First-principles data

CaYIr, (110) film, about 7 Å thick by N12-SX (remark: doubtful: the gap is so narrow that the bands may be crossed or inverted) → calculated minimum direct band gap 0.106 eV
orthorhombic magnesium silicon nitride in Pna2_1, no. 33 by optB86b-vdW → calculated maximum gap around the Fermi energy 4.247 eV, calculated HOMO-LUMO gap 4.247 eV; vs experiment: band gap 5.6 eV (X-ray emission and absorption)
TiCuSb (titanium copper antimonide) in I4/mmm, no. 139, neutral Ti vacancy, 30-atom supercell, elemental reference states by SevenNet-l3i5 (machine-learned potential) → formation energy E_f 0.36 eV
PbMnBr4 (lead manganese bromide) in P2/m, no. 10, two-dimensional structure, number of layers: 1 by HLE16 → ionization potential (IP) 8.53 eV
Ag8Sn in I4/mmm by hybrid DFT (HSE06) (remark: doubtful: it includes the strain energy of another functional's geometry) → enthalpy of formation -0.01 eV atom⁻¹
PdS in P42/mmc, (101) surface, 12.1 Å film by HISS → E_vac − E_CBM 4.79 eV
Y3Sb2Se in P-3m1, (11-20) surface, 8.5 Å film by hybrid DFT (HSE06) → work function φ 3.46 eV
La3Sn4Bi intermetallic in I4/mcm, no. 140, Ga incorporated on the Sn sublattice, 1 of 16 replaced by optPBE-vdW (remark: doubtful: it includes the strain energy of another functional's geometry) → substitution energy -0.05 eV
Ta5Pd intermetallic in P4/mmm, no. 123, (1 1 0)-oriented surface, 9.3 Å thick by HISS+SOC → work function φ 4.73 eV
BaCa2Au2 in Cmc21 by DFT (PBEsol) → mean atomic volume 30.2 A^3/atom
CoRuCuAl3 intermetallic in I4/mmm, no. 139 by mBEEF → calculated band gap 0.00 eV
double perovskite MgLa2GeO6, neutral O vacancy, 30-atom supercell, elemental reference states by DFT (PBEsol) → formation energy E_f 5.14 eV
Ru2CoCuAl2 intermetallic in P4/mmm, no. 123 by r²SCAN+rVV10 → mean atomic volume 12.4 A^3/atom
TiNbSe4 (titanium niobium selenide) in C2/m, no. 12 by r²SCAN-L → near-Fermi-level density of states (DOS, window half-width ≈ 0.4 eV) 0.461 states/eV per atom
α-RbN3 in I4/mcm, Na substituting for Rb, 1 in 8 by DFT (r2SCAN) → calculated maximum gap around the Fermi energy 4.610 eV, calculated HOMO-LUMO gap 4.610 eV
barium aluminum tantalate in Fm-3m, no. 225, neutral O vacancy, 40-atom supercell by DFT (r2SCAN) → calculated maximum gap around the Fermi energy 2.782 eV, calculated HOMO-LUMO gap 1.054 eV